A neutral Rb vacancy (next to 8 Rb and 6 Sb) in rubidium silver antimonide (Rb₅AgSb₂) [R3̄m, No. 166] (vs. pure elements, 32 atoms/cell) was studied in DFT (PBEsol), where its formation energy equals 0.8 eV.
Within hybrid DFT (HSE06), Ti2TaCrN3 [C2/m] is found to have a magnetic moment of 0.1 μB/atom.
A (112̄0)-oriented surface of AlZnPS [R3m, No. 160] (d_slab = 13.4 Å) was studied in DFT-LDA (remark: doubtful: it includes the strain energy of another functional's geometry), where its surface energy equals 0.9 J/m2.
magnesium beryllium nickel oxide (MgBe₅NiO₈) [Immm, No. 71] was studied in HSE12 (remark: doubtful), where its electron effective mass equals 0.86 m_e.
B₅PAs₃Sb [R3m, No. 160] was studied in DFT (r2SCAN), where its lattice constant a equals 3.419 Å, its lattice constant c equals 41.92 Å, its density equals 5.066 g/cm³, its mean distance to the nearest neighbour equals 2.054 Å and its shortest distance between two atoms equals 1.955 Å.
A (101̄0)-oriented surface of strontium rhodium antimonide (Sr₆RhSb₂) [P6̄2m, No. 189] (d_slab = 15.0 Å) was studied in DFT (PBEsol), where its surface energy equals 0.5 J/m2.
A (110) film of Cs2TlMnCl6 (about 8 Å thick (on the ordered crystal's own axes), with I for the outermost Cl) was studied in DFT-LDA, where its work function equals 5.3 eV.
Within DFT-LDA, the (010) surface of Au4ZnGe [Fddd] (11.3 Å film) is found to have a work function of 5.0 eV.